Computed values

Formula; Symmetry; System; Method; Remark; Result
a-SiO2 terminated by OH at an areal density of 4.1 nm⁻²; -; "band of the O-H stretch of hydrogen-bonded OH bonded to Si (the lower in wavenumber of 2 such; one mode per cell) at the reacting site before the step O-H* + O-SiH3* → (O)2SiH2* + H2 (earlier: SiH3(NiPr2) binds at O-H and loses NiPr2 as HNiPr2), simulation cell of 1.5 nm²"; DFT (PBEsol); one small patch, and a learned potential made the glass; d_avg of the bonds involved in the stretching mode 0.999 Å
amorphous Si3N4 with 4.3×10¹⁴ cm⁻² NH2 and 4.3×10¹⁴ cm⁻² NH; -; "reaction [C5H7O2]* + Ru(EtCp)2 → EtCp* + [C5H7O2]Ru(EtCp) (Ru(EtCp)2 = bis(ethylcyclopentadienyl)ruthenium) at a full inhibitor layer of acetylacetone (enol) (bound by Hacac + NH2* → C5H7O2* + NH3; 3.4 per nm²), supercell area 1.16 nm², p_gas = 10 Pa"; transition-state theory on r2SCAN+rVV10; "not checked against measurements; from a constrained structure, not a true saddle; its edge-sharing tetrahedra may be unusually reactive; one patch of a glass that a learned potential made; the final products' energy is unknown; the slab has a lower form; with estimated vibrations"; "lg(r_net / s⁻¹) per site, competing pathways excluded, T = 150 °C -84.6; lg(r_net / s⁻¹) per site, competing pathways excluded, T = 250 °C -68.7; lg(r_net / s⁻¹) per site, competing pathways excluded, T = 350 °C -57.9"
Ge at the Σ9 (114)[1-10] symmetric tilt grain boundary in bcc Mo; -; substituting for Mo 1.9 Å from the boundary plane, one solute atom per 0.84 nm²; r2SCAN meta-GGA; this method missed its lab check; segregation energy ΔE_seg from a bulk Mo substitutional site (negative if bound) -0.36 eV
RhAl; Pm-3m; B trapped at a vacancy of Al, B next to 4 Rh and 1 Al, including the vacancy's formation, B taken from α-rhombohedral B, removed Al referred to the pure element; r2SCAN+rVV10 on rescaled r2SCAN geometries; not checked against measurements; heat of solution without zero-point correction 3.24 eV
Cl-terminated Si(100)-(2×1) (one Cl per dimer atom); -; "etch step (*Si)2(*SiCl)SiCl + HCl(g) → (*Si)(*SiCl)SiCl2 + *SiH (HCl breaking the Si-Si back bond; biaxially strained by -2%), in-plane cell area of 1.14 nm²"; RPBE//r2SCAN+rVV10; not checked against measurements; "reactant adsorption energy (negative if bound) 0.06 eV; relative energy of the product (separated reactants = 0) 1.13 eV"
4H-polytype SiC, (0001) surface with bilayer steps, remaining dangling bonds terminated by H; -; "reaction CH3* → CH2* + H* (decomposition of an adsorbed fragment; the group's H moves to a surface C atom that is two bonds from its site) at two neighbouring atoms of a step's edge (C-CH3 and bare C), surface supercell of 2.62 nm²"; RPBE//r2SCAN+rVV10; not checked against measurements; energy of the products relative to the reactants -0.21 eV
amorphous InGaZnO4 of low density (5.53 g/cm³); -; O atom (bonded to 1 In and 2 Ga at 1.88 to 2.12 Å), defect-free, quenched sample 6; r2SCAN meta-GGA; "such values missed their lab check; a learned potential made the glass"; "¹⁷O quadrupole coupling constant (C_Q) 5.37 MHz; quadrupolar asymmetry 0.44"
the gas-phase reaction Ca(OEt)2 → Ca(OH)(OEt) + C2H4; -; -; transition-state theory on ωB97M-V//PBE0-D3(BJ); not checked against measurements; "decadic logarithm of k∞ in s⁻¹ at a temperature of 200 °C -15.7; decadic logarithm of k∞ in s⁻¹ at a temperature of 300 °C -10.6; decadic logarithm of k∞ in s⁻¹ at a temperature of 400 °C -7.0"
monoclinic Ga2O3; -; As replacing Ga, octahedral Ga site, neutral charge state, defect concentration 1 × 10²⁰ cm⁻³; HSE06 (partly with r2SCAN force constants) + T-matrix and Boltzmann transport; "the same calculation in r2SCAN missed its lab check; the longest shear waves are probably too slow"; mean phonon-defect scattering rate at 1 THz (mass perturbation only) 0.00045 ns⁻¹
free pair of neutral boron and arsenic atoms; -; lowest unrestricted SCF solution located; scalar-relativistic r2SCAN; -; "difference between the numbers of majority- and minority-spin electrons at 0.4 Å 0.00; difference between the numbers of majority- and minority-spin electrons at 0.45 Å 0.00; difference between the numbers of majority- and minority-spin electrons at 0.5 Å 0.00; difference between the numbers of majority- and minority-spin electrons at 0.6 Å 0.00; difference between the numbers of majority- and minority-spin electrons at 0.7 Å 0.00; difference between the numbers of majority- and minority-spin electrons at 0.8 Å 0.00"
gaseous tetrakis(diethylamido)titanium (Ti(NEt2)4); -; "N atom (bonded to 2 C and Ti; one of 4 alike), isolated-molecule calculation"; r2SCAN on r2SCAN+rVV10 geometries; -; "ground-state q_Bader(N) -1.26 e; atoms-in-molecules (AIM) charge on N with the core vacancy present and its charge counted -1.19 e; CLS_max − CLS_min for N 1s over like atoms (initial state) 0.10 eV"
amorphous Ga-Zn oxide (Ga:Zn = 2:1); -; "Ga atom (bonded to 5 O; to 4 O without the defect; 2.83 Å from the defect) at interstitial H (charge -1; as a hydroxyl; nearest metals Zn at 2.4 Å, Zn at 2.5 Å, Zn at 2.6 Å, Zn at 2.8 Å and Ga at 2.8 Å)"; r2SCAN meta-GGA; "not checked against measurements; a learned potential made the glass; metals trap two of the electrons, and in HSE06 such forms are almost never as stable as charge +1; includes a lasting rearrangement of the glass; without the cell's charged background, about 0.2 eV higher per unit of positive charge; with the core hole its sign may differ"; "initial-state contribution to the Ga 1s binding energy shift from the average over Ga atoms in the defect-free film 0.19 eV; initial-state Ga 1s core-level binding energy shift relative to the same atom in the defect-free structure 0.37 eV"
amorphous indium gallium zinc oxide with an atomic ratio of In:Ga:Zn = 4:1:1; -; "O atom (bonded to 2 In and 1 Ga; 2.99 Å from the defect) at an O vacancy (charge 0; the missing O was bonded to 4 In; nearest metals In at 1.7 Å, In at 1.9 Å, In at 2.4 Å, In at 2.7 Å and In at 3.5 Å)"; LAK on r2SCAN geometries; "such values missed their lab check; a learned potential made the glass"; ¹⁷O quadrupole coupling constant (C_Q) 4.19 MHz
SiI2CH2CHCH2 dissociation into CH2CHCH2 and SiI2 on the Ni-terminated (100) surface of δ-Ni2Si (lattice axes b < a < c); -; -; harmonic transition-state theory on rev-vdW-DF2; "this method missed its lab check on barriers; a bond is so stretched that an adsorbate may be little more than its pieces"; log10 of the backward rate constant in site⁻¹ s⁻¹ at 300 °C and unit coverages 5.3
elementary step CH2CHCHCH2* + O* → CH2CHCCH2* + OH* on Ir(211); -; -; optB88-vdW//rev-vdW-DF2; the same calculation in rev-vdW-DF2 missed its lab check; E_a relative to separately adsorbed reactants 2.19 eV
PbTiO3 perovskite; -; Amm2 phase, (001) film biaxially strained by +1%, pseudocubic setting with a ≤ b; DFT-LDA; the same calculation in PBEsol on the r2SCAN+rVV10 structure missed its lab check; "ion-clamped dielectric constant in the a direction 7.47; ε_∞ along b 7.47; c-axis electronic dielectric constant 7.84"
elementary step SiCl2N(C(CH3)(NCH(CH3)2))(CH(CH3)2)* → SiClN(C(CH3)(NCH(CH3)2))(CH(CH3)2)* + Cl* over CoSi2(111) with Si termination; -; -; RPBE//rev-vdW-DF2; not checked against measurements; reaction energy with each species adsorbed separately -0.10 eV
bixbyite In2O3; -; N replacing O paired with N replacing O, charge +3, spin 1/2, about C1 symmetry, nucleus: In with 4 O at 2.06 to 2.12 Å and 2 N at 2.34 to 2.40 Å, 2.4 Å from the atom with the most spin; PBEsol on HSE06 geometries; the isotropic part lacks core polarization; "indium-115 isotropic HFC constant -5.82 MHz; ¹¹⁵In dipolar hyperfine coupling T (A∥ = A_iso + 2T) 5.68 MHz"
the aqueous equilibrium [ZrCl(H2O)7]³⁺ + Cl⁻ ⇌ [ZrCl2(H2O)6]²⁺ + H2O; -; -; r2SCAN-D4/SMD//B3LYP-D4 with 12 explicit outer waters; "the same calculation in ωB97M-V/SMD missed its lab check; the method's mean absolute error on like measurements is 1.9 log units"; log₁₀ K_bind (25 °C) -5.1
monoclinic ZrO2; -; Zn replacing Zr, defect charge of -2; r2SCAN meta-GGA; such values missed their lab check, which had only other elements; "Zr 3d E_B(defective) − E_B(pristine) in the initial-state picture for an atom 3.2 Å from the defect centre -0.49 eV; initial-state ΔE_B(Zr 3d) w.r.t. perfect crystal (avg. of 2 atoms at r = 3.4 Å from defect center, lower-valued of 2 site types at this r) -0.50 eV; initial-state Zr 3d core-level shift (CLS, binding-energy scale) from pristine bulk for one atom in the shell 3.4 Å from the defect center, higher in value of the shell's 2 site classes -0.40 eV; initial-state contribution to the Zr 3d XPS binding-energy shift from the pristine crystal, averaged over 2 atoms 3.5 Å from the defect centre -0.41 eV; Zr 3d E_B(defective) − E_B(pristine) in the initial-state picture for an atom 3.6 Å from the defect centre -0.45 eV; Zr 3d E_B(defective) − E_B(pristine) in the initial-state picture for an atom 3.8 Å from the defect centre -0.51 eV"
amorphous Ga-Zn oxide (Ga:Zn = 1:2); -; "O atom (neighbours Ga at 1.95 Å (which has 4 O), Ga at 1.95 Å (4 O), Ga at 1.97 Å (3 O), Zn at 2.20 Å (4 O); 2.59 Å from the defect) at an O vacancy (charge 0; the missing O was bonded to 2 Ga and 2 Zn; nearest metals Ga at 1.6 Å, Ga at 1.7 Å, Zn at 2.6 Å, Zn at 2.8 Å and Zn at 3.3 Å)"; r2SCAN ΔSCF; "not checked against measurements; a learned potential made the glass; includes a lasting rearrangement of the glass"; O 1s binding energy relative to the average for oxygen in the defect-free film 1.09 eV
clean TiN (100) facet; -; "reaction MoCp2H2 → MoH2(C5H5)* + C5H5* (MoCp2H2 = bis(cyclopentadienyl)dihydridomolybdenum) at a full inhibitor layer of aniline (bound by aniline → C6H6N* + ½ H2; 4.5 per nm²), supercell area 1.78 nm², p_gas = 10 Pa"; transition-state theory on r2SCAN+rVV10; "not checked against measurements; from a constrained structure, not a true saddle; its electronic state is in doubt; the inhibitors move aside, over an unknown barrier; with estimated vibrations"; "activation energy of the reaction from the adsorbed state, from the local Arrhenius slope at 250 °C 4.43 eV; log10 of the attempt frequency for reaction from the adsorbed state in s⁻¹ at 250 °C 12.3; lg(k/s⁻¹) for the reaction starting from the adsorbed state, 250 °C -30.4"
BH2 adsorbed on Ru(0001) precovered with 5.9 Cl per nm²; -; 1.02 nm² cell; r2SCAN+rVV10//rev-vdW-DF2; the same calculation in rev-vdW-DF2 missed its lab check on clean surfaces; "E_f (vs. BH3(g), H2(g)) -2.20 eV; change in adsorption energy relative to the clean surface (positive = weaker binding) 0.36 eV"
EtCp adsorbed on Rh(211); -; -; rev-vdW-DF2; -; "Bader charge on the adsorbate (net) -0.13 e; work function change upon adsorption at one adsorbate per 1.07 nm² -0.86 eV; highest harmonic wavenumber of the adsorbate 3093 cm-1"